DFT results

HSE06 run on Be₃GePN₅ [P4̄, #81] finished: calculated minimum vertical gap between the valence and conduction bands = 4.96 eV, calculated electronic band gap E_g with SOC included = 4.91 eV
r2SCAN+rVV10 run on BiAlTe3 [P21/m] finished: shear elastic modulus = 11 GPa, Young's modulus = 28 GPa
r2SCAN+rVV10 run on CsSe3S3 [P-1] finished: shear elastic modulus = 4 GPa, Young's modulus = 11 GPa
r²SCAN run on Ir₄SnSb₃(101) surface [Pmm2, #25] finished: surface energy = 1.12 J/m²
PBEsol run on Ti4VN5 [C2/m] finished: ρ_calc = 5.69 g/cm3, energy relative to competing phases = 39 meV per atom, DOS at the Fermi level = 0.45 per eV per atom
r²SCAN run on RuZn₃ [I4/mmm, #139] finished: shear elastic modulus = 53 GPa, Young's modulus = 143 GPa
HSE06 run on ZrSnN₂ [R3m, #160] finished: calculated band gap = 1.72 eV
r2SCAN+rVV10 run on NiAuGa [P4mm, #99] finished: ρ_calc = 13.10 g/cm3, energy relative to competing phases = 76 meV per atom, atomization energy per atom = 4.12 eV atom⁻¹, DOS at the Fermi level = 0.37 per eV per atom
r2SCAN+U run on Ba₂SrLa₂Cu₂Ti₃O₁₅ [Pc, #7] finished: heat of formation = -2.98 eV atom⁻¹
r²SCAN run on rutile VO₂ [P4₂/mnm, #136] finished: shear elastic modulus = 120 GPa, Young's modulus = 310 GPa
r²SCAN run on Ce₃ThO₈ [Pm3̄m, #221] finished: shear elastic modulus = 80 GPa, Young's modulus = 211 GPa
r²SCAN run on CaMgCd₂Te₄(102) surface [I4̄, #82] finished: surface energy = 0.32 J/m²
r²SCAN run on LiRhSeS [R3m, #160] finished: heat of formation = -0.87 eV atom⁻¹
r²SCAN run on ScTi5N3 [P2/m] finished: ρ_calc = 4.72 g/cm3, energy relative to competing phases = 48 meV per atom, atomization energy per atom = 6.06 eV atom⁻¹, DOS at the Fermi level = 0.48 per eV per atom
r2SCAN+rVV10 run on HgSn₉Se₁₈ [C2/m, #12] finished: ρ_calc = 5.92 g/cm3, energy relative to competing phases = 25 meV per atom, atomization energy per atom = 3.28 eV atom⁻¹, DOS at the Fermi level = 0.19 per eV per atom
r²SCAN run on Th₂Co₂In [P4/mbm, #127] finished: shear elastic modulus = 33 GPa, Young's modulus = 90 GPa
r²SCAN run on CsBO2 [R-3c] finished: heat of formation = -2.43 eV atom⁻¹; vs experiment: formation enthalpy = -972 kJ/mol (298 K)
r²SCAN run on TiW₃(211) surface [Fm3̄m, #225] finished: surface energy = 3.37 J/m²
PBEsol run on Zr3Fe [Pnma] finished: heat of formation = -0.13 eV atom⁻¹
r²SCAN run on GdAg₇V₈O₈F₃₂ [P1, #1] (remark: the magnetic order is undecided) finished: net magnetization = 0.16 μB/atom
r²SCAN run on Ti₂CN [P6₃/mmc, #194] finished: compression modulus = 273 GPa
r²SCAN run on B₂AsP [P3m1, #156] finished: compression modulus = 155 GPa
r²SCAN run on BeSi₂C₂(101̄1) surface [P3m1, #156] finished: surface energy = 2.00 J/m²
r²SCAN run on La2RhCu2 [Cmcm], (010) surface finished: E_vac − E_F = 2.48 eV